{"compound": "rhombohedral As2GeTe4", "space_group": "R-3m, #166", "method": "r2SCAN+rVV10", "unit cell dimension a [Å]": 4.084, "lattice parameter c [Å]": 40.36, "measured": "a = 4.083, c = 40.38 Å (trigonal)"}
{"compound": "tetragonal Ca-Co-In compound Ca2CoIn8", "space_group": "P4/mmm, #123", "method": "r2SCAN", "unit cell dimension a [Å]": 4.593, "lattice parameter c [Å]": 12.27}
{"compound": "BaCa4Zn", "space_group": "P4/mmm", "method": "r2SCAN", "unit cell dimension a [Å]": 3.838, "lattice parameter c [Å]": 16.11}
{"compound": "Y2IrPt3Al4", "space_group": "P-4m2", "system": "Sn substituting for Al (site 1 of 3), 1 in 16", "method": "r2SCAN", "unit cell dimension a [Å]": 4.196, "lattice parameter c [Å]": 10.38, "⟨d_NN⟩ (dopant site, 4-fold coordination) [Å]": 2.630, "change in cell volume per atom [%]": 1.015}
{"compound": "tetragonal CrTi2ZrN4 (chromium titanium zirconium nitride)", "space_group": "P4/mmm, #123", "system": "Nb_Zr, substituted fraction x = 1/4", "method": "PBEsol", "unit cell dimension a [Å]": 4.276, "lattice parameter c [Å]": 4.282, "⟨d_NN⟩ (dopant site, 6-fold coordination) [Å]": 2.118, "change in cell volume per atom [%]": -1.011}
{"compound": "ZnSnO3", "space_group": "R32", "system": "Ge substituting for Sn, 7.14% Ge", "method": "HSE06", "unit cell dimension a [Å]": 5.247, "lattice parameter c [Å]": 14.18, "⟨d_NN⟩ (dopant site, 6-fold coordination) [Å]": 1.931, "change in cell volume per atom [%]": -0.951}
{"compound": "monoclinic Ga2Al3P5 (gallium aluminum phosphide)", "space_group": "C2, #5", "system": "Si_Al (site 2 of 2), substituted fraction x = 1/9", "method": "r2SCAN", "unit cell dimension a [Å]": 12.18, "length of lattice vector b [Å]": 5.468, "lattice parameter c [Å]": 8.613, "⟨d_NN⟩ (dopant site, 4-fold coordination) [Å]": 2.278, "change in cell volume per atom [%]": -1.132}
{"compound": "stannite Cu2GeHgS4", "system": "P_Ge, substituted fraction x = 1/4", "method": "r2SCAN", "unit cell dimension a [Å]": 5.576, "lattice parameter c [Å]": 10.19, "⟨d_NN⟩ (dopant site, 4-fold coordination) [Å]": 2.109, "change in cell volume per atom [%]": -0.441}
{"compound": "trigonal AsB3P2", "space_group": "P3m1, #156", "method": "r2SCAN", "unit cell dimension a [Å]": 3.266, "lattice parameter c [Å]": 8.000, "density ρ [g/cm3]": 3.805, "⟨d_NN⟩ [Å]": 1.973, "min. internuclear distance [Å]": 1.947}
{"compound": "orthorhombic Hf3MnN (hafnium manganese nitride)", "space_group": "Cmcm, #63", "method": "r2SCAN", "unit cell dimension a [Å]": 3.261, "length of lattice vector b [Å]": 11.21, "lattice parameter c [Å]": 8.493, "density ρ [g/cm3]": 12.93, "⟨d_NN⟩ [Å]": 2.324, "avg. distance from Mn to its 8 NNs [Å]": 2.708}
{"compound": "tetragonal Cu2ZnGaTe4 (copper zinc gallium telluride)", "space_group": "I-42m, #121", "method": "r2SCAN", "unit cell dimension a [Å]": 5.964, "lattice parameter c [Å]": 12.13}
{"compound": "orthorhombic potassium octahydrotriborate", "space_group": "Cmcm, #63", "system": "Ga_B (4-fold site), substituted fraction x = 1/12", "method": "r2SCAN", "remark": "doubtful", "unit cell dimension a [Å]": 7.508, "⟨d_NN⟩ (dopant site, 2-fold coordination) [Å]": 1.541}
{"compound": "rhombohedral Ti2CoNi2Si10 (titanium cobalt nickel silicide)", "space_group": "R-3m, #166", "method": "r2SCAN", "unit cell dimension a [Å]": 3.678, "lattice parameter c [Å]": 54.55}
{"compound": "Au4Cu5", "space_group": "I4/mmm", "system": "Zn substituting for Cu (next to 6 Au and 6 Cu), 1 in 15", "method": "PBEsol", "unit cell dimension a [Å]": 8.088, "lattice parameter c [Å]": 3.845, "⟨d_NN⟩ (dopant site, 12-fold coordination) [Å]": 2.694, "change in cell volume per atom [%]": 0.472}
{"compound": "monoclinic In-Ga-Bi compound InGaBi2", "space_group": "C2/m, #12", "method": "PBEsol", "unit cell dimension a [Å]": 6.850, "length of lattice vector b [Å]": 5.440, "lattice parameter c [Å]": 11.69, "density ρ [g/cm3]": 9.206, "⟨d_NN⟩ [Å]": 2.870, "lattice angle β of the conventional cell [deg]": 93.49}
{"compound": "orthorhombic AlIn4P4Sb", "space_group": "Imm2, #44", "method": "r2SCAN", "unit cell dimension a [Å]": 4.204, "length of lattice vector b [Å]": 4.204, "lattice parameter c [Å]": 29.70}
{"compound": "cubic Sm3InN (samarium indium nitride)", "space_group": "Pm-3m, #221", "system": "Sn_In, substituted fraction x = 1/8", "method": "PBEsol", "unit cell dimension a [Å]": 4.910, "⟨d_NN⟩ (dopant site, 12-fold coordination) [Å]": 3.462, "change in cell volume per atom [%]": -0.136}
{"compound": "tetragonal Sr-Mg-Ag compound Sr2MgAg", "space_group": "P4/mmm, #123", "system": "Zn_Mg, substituted fraction x = 1/8", "method": "r2SCAN", "unit cell dimension a [Å]": 3.987, "lattice parameter c [Å]": 8.197, "⟨d_NN⟩ (dopant site, 14-fold coordination) [Å]": 3.740, "change in cell volume per atom [%]": -1.384}
{"compound": "hexagonal LuFe4B (lutetium iron boride)", "space_group": "P6/mmm, #191", "system": "O_B, substituted fraction x = 1/6", "method": "PBEsol", "unit cell dimension a [Å]": 4.914, "lattice parameter c [Å]": 6.914, "⟨d_NN⟩ (dopant site, 6-fold coordination) [Å]": 2.055, "change in cell volume per atom [%]": 0.029}
{"compound": "hexagonal LaPdP (lanthanum palladium phosphide)", "space_group": "P6_3/mmc, #194", "method": "r2SCAN", "unit cell dimension a [Å]": 4.280, "measured": "a = 4.269, c = 7.909 Å (Ni2In type)"}
{"compound": "ZrTiTa2Si8", "space_group": "C2", "system": "Nb substituting for Ta, 1 in 6", "method": "r2SCAN", "unit cell dimension a [Å]": 3.577, "length of lattice vector b [Å]": 14.14, "lattice parameter c [Å]": 7.193, "⟨d_NN⟩ (dopant site, 10-fold coordination) [Å]": 2.716, "change in cell volume per atom [%]": 0.060}
{"compound": "monoclinic Ge5Se2Sn2Te5", "space_group": "Cm, #8", "method": "r2SCAN", "unit cell dimension a [Å]": 7.798, "length of lattice vector b [Å]": 4.197, "lattice parameter c [Å]": 24.38}
{"compound": "cubic Ti-Cu compound TiCu2", "space_group": "Fd-3m, #227", "method": "r2SCAN", "unit cell dimension a [Å]": 6.867}
{"compound": "tetragonal Mg-Ni-In compound MgNiIn5", "space_group": "P4/mmm, #123", "method": "r2SCAN", "unit cell dimension a [Å]": 4.484, "lattice parameter c [Å]": 7.662}
{"compound": "C14 TiZn2", "method": "PBEsol", "unit cell dimension a [Å]": 4.993, "lattice parameter c [Å]": 8.022, "density ρ [g/cm3]": 6.850, "⟨d_NN⟩ [Å]": 2.592, "min. internuclear distance [Å]": 2.420, "measured": "a = 5.064, c = 8.21 Å (MgZn2 type (C14), X-ray diffraction)"}
{"compound": "orthorhombic Cr4N (chromium nitride)", "space_group": "Fdd2, #43", "method": "r2SCAN", "unit cell dimension a [Å]": 8.542, "length of lattice vector b [Å]": 9.315, "lattice parameter c [Å]": 5.196, "density ρ [g/cm3]": 7.134, "⟨d_NN⟩ [Å]": 1.902, "min. internuclear distance [Å]": 1.898}
{"compound": "hexagonal AlB2P3", "space_group": "P6_3mc, #186", "method": "r2SCAN", "unit cell dimension a [Å]": 3.390, "lattice parameter c [Å]": 17.39}
{"compound": "orthorhombic Ti-Ta-Co-Pt compound TiTaCo5Pt", "space_group": "Pmm2, #25", "system": "Nb_Ta, substituted fraction x = 1/4", "method": "r2SCAN", "unit cell dimension a [Å]": 3.606, "length of lattice vector b [Å]": 3.659, "lattice parameter c [Å]": 7.312, "⟨d_NN⟩ (dopant site, 12-fold coordination) [Å]": 2.587, "change in cell volume per atom [%]": 0.029}
{"compound": "monoclinic C3Ge7Si4", "space_group": "Cm, #8", "system": "N_C (site 1 of 3), substituted fraction x = 1/9", "method": "r2SCAN", "unit cell dimension a [Å]": 6.375, "length of lattice vector b [Å]": 3.602, "lattice parameter c [Å]": 20.94, "average nearest-neighbor distance at the doped site [Å]": 1.744, "change in cell volume per atom [%]": -0.561}
{"compound": "hexagonal Y-Ag-Al compound YAgAl", "space_group": "P-6m2, #187", "method": "r2SCAN", "unit cell dimension a [Å]": 4.609, "lattice parameter c [Å]": 7.055, "density ρ [g/cm3]": 5.726, "⟨d_NN⟩ [Å]": 2.824, "min. internuclear distance [Å]": 2.671}
{"compound": "orthorhombic CaCuO2 (calcium copper oxide)", "space_group": "Cmcm, #63", "method": "r2SCAN", "unit cell dimension a [Å]": 3.310, "length of lattice vector b [Å]": 15.69, "lattice parameter c [Å]": 3.839, "density ρ [g/cm3]": 4.519, "⟨d_NN⟩ [Å]": 1.995, "min. internuclear distance [Å]": 1.891}
{"compound": "tetragonal Sc2IrO6 (scandium iridium oxide)", "space_group": "P4_2/mnm, #136", "method": "r2SCAN", "unit cell dimension a [Å]": 4.719, "lattice parameter c [Å]": 9.419}